Computed values

When Co3Cu3Sn2 (R3m) is calculated with RPBE (remark: doubtful: it includes the strain energy of another functional's geometry), the formation energy is 0.4 eV/atom.

When GeMgO$_2$ (Amm2) is calculated with vdW-DF-C09 (remark: doubtful: it includes the strain energy of another functional's geometry), the formation energy is -1.9 eV/atom.

When CNNbTa (Cm) (Cm order with 62% unlike pairs) is calculated with PBE, the formation energy is -0.7 eV/atom.

We ran PBE on LaRu$_3$Si$_2$ (P6/mmm) and found that its formation energy is -0.6 eV/atom.

When ordered IrGe$_{0.25}$Si$_{0.75}$ (Pm) is calculated with LAK (remark: doubtful: it includes the strain energy of another functional's geometry), the formation energy is -0.6 eV/atom.

We ran PET-OMat-S (machine-learned potential) on C$_3$MoW$_2$ (P$\bar{6}$m2) and found that its formation energy is -0.2 eV/atom.

When KLaTi2O6 (P4/mmm) is calculated with PBEsol (remark: doubtful: it includes the strain energy of another functional's geometry), the formation energy is -3.1 eV/atom.

We ran r2SCAN on HfN$_3$NbTi (Imm2) (remark: doubtful: it includes the strain energy of another functional's geometry) and found that its formation energy is -1.7 eV/atom.